Simulation summary

| Crystal | Space group | Functional | Result |
|---|---|---|---|
| AlCo2 | No. 63 | r2SCAN with spin–orbit coupling | magnetic anisotropy energy 0.021 meV per magnetic atom; magnetic anisotropy field 0.52 T |
| Rh2Ba3O9 | No. 167 | r2SCAN with spin–orbit coupling | magnetic anisotropy energy 1.0 meV per magnetic atom |
| CrMn2Se6 | No. 12 | r2SCAN with spin–orbit coupling | magnetic anisotropy energy 0.089 meV per magnetic atom |
| InCo2Y | No. 51 | r2SCAN with spin–orbit coupling | magnetic anisotropy energy 0.16 meV per magnetic atom |
| CaFe3Ge2 | P63/mmc | r2SCAN with spin–orbit coupling | magnetic anisotropy energy 0.17 meV per magnetic atom |